DFT results

NaLiNb2O6 (space group R3m) was studied in MACE-MPA-0 (machine-learned potential) (remark: doubtful: the cell and its end members may not have kept one structure), where its formation energy referenced to the R3m phases of NaNbO3 and LiNbO3 equals 0.147 meV per atom.